DFT results

Task: estimate the GGA-PBE result for Ta2Mo2CN3 in C2/m.
Answer: density of states within about 0.2 eV of the Fermi level 0.221 states/eV per atom

Task: estimate the GGA-PBE result for Hf4CrN5 in I4/m (-1% biaxial strain in the (001) plane).
Answer: magnetic moment 0.25 μB/atom

Q: What does r2SCAN+D3(BJ) give for O$_2$SrTeZr in P4/mmm, No. 123?
A: The formation energy is -2.45 eV/atom.

Q: What does HSE06@PBE give for S$_5$SeZn$_6$ in P3m1, No. 156?
A: The computed smallest direct gap is 2.948 eV.

Q: What does LAK give for MoW in Cmmm, No. 65 (-1.5% isotropic strain within the (010) plane)?
A: The volume is 16.1 Å³/atom.

Task: estimate the GGA-PBEsol result for BiBr$_9$Cs$_3$Sb in P3m1, No. 156 (under +2.25% shear between [11$\bar{2}$0] and [1$\bar{1}$00]).
Answer: electron effective mass 0.36 m_e

Task: estimate the MACE-MPA-0 (machine-learned potential) result for Hg3S2Se in Cc.
Answer: volume 28.4 Å³/atom

Q: What does PET-MAD-S 1.6 (machine-learned potential) give for PbSi$_9$ in R3m, No. 160?
A: The volume is 21.9 Å³/atom.